{"compound": "Zr3TiGaAl3", "space_group": "Pm", "method": "AM05", "remark": "doubtful: it includes the strain energy of another functional's geometry", "E_form [eV/atom]": -0.45}
{"compound": "rocksalt LuS(001) surface", "space_group": "Fm-3m", "system": "13.3 Å thick film", "method": "PBE", "E_vac − EF [eV]": 2.32}
{"compound": "4H-SnS2", "space_group": "P63mc", "system": "sheet, 2 layers", "method": "HSE06@PBE", "valence band maximum below the vacuum level [eV]": 7.27, "measured": "SnS2 (P-3m1): ionisation energy = 6.54 eV"}
{"compound": "Zr2FeCo3", "space_group": "R-3m", "method": "PBE", "D(E) averaged from about 0.4 eV below to about 0.4 eV above EF [states/eV per atom]": 1.157, "spin polarisation of the electronic states near the Fermi level [%]": -26.82, "maximum local spin moment [μB]": 2.009}
{"compound": "MoTe2", "system": "freestanding sheet", "method": "PBEsol", "lattice parameter a [Å]": 3.485, "thickness between the outermost atoms [Å]": 3.604}
{"compound": "LaBiAl2O6(100) surface", "space_group": "I-42m", "system": "8.1 Å thick film", "method": "LDA", "E_vac − E_CBM [eV]": 4.14}
{"compound": "rhombohedral MoS2", "system": "freestanding sheet, 1-layer", "method": "PBE+D3(BJ)", "CBM effective mass [m0]": 0.48}
{"compound": "cotunnite-type CaH2", "space_group": "Pnma", "system": "neutral O interstitial, 48-atom cell, H-rich", "method": "LAK", "remark": "doubtful: it includes the strain energy of another functional's geometry", "formation energy [eV]": -3.94}
{"compound": "HfZrSe2Te2", "space_group": "C2/m", "method": "LDA", "theoretical VBM–CBM gap [eV]": 0.00}
{"compound": "niccolite (NiAs)", "system": "(11-20) surface plane, 7.3 Å thick film", "method": "PBE", "E_vac − EF [eV]": 4.90}
{"compound": "L12 Ni3Fe(111) surface", "system": "6.1 Å thick film", "method": "BLYP", "D(E) averaged from about 0.2 eV below to about 0.2 eV above EF [states/eV per atom]": 0.913, "spin polarisation of the electronic states near the Fermi level [%]": -68.82, "maximum local spin moment [μB]": 2.961}
{"compound": "MoNi(110) surface", "space_group": "P4/mmm", "system": "9.2 Å thick film", "method": "rSCAN", "remark": "doubtful: it includes the strain energy of another functional's geometry", "γ_surf [J/m2]": 2.70}
{"compound": "Hf4C3N", "space_group": "Pm-3m", "method": "r²SCAN+rVV10", "remark": "doubtful: it includes the strain energy of another functional's geometry", "E_form [eV/atom]": -1.47}
{"compound": "rocksalt PbTe", "system": "neutral vacant tellurium site, 32-atom supercell, Te-rich conditions", "method": "PBE", "remark": "doubtful: it includes the strain energy of another functional's geometry", "formation energy [eV]": 1.82}
{"compound": "hexagonal Sc3In", "method": "PBE", "lattice parameter a [Å]": 6.440, "c-axis lattice parameter [Å]": 5.198, "measured": "a = 6.421, c = 5.183 Å (D0_19)"}
{"compound": "HfZrN2", "space_group": "P-6m2", "method": "revTPSS", "D(E) averaged from about 0.4 eV below to about 0.4 eV above EF [states/eV per atom]": 0.262}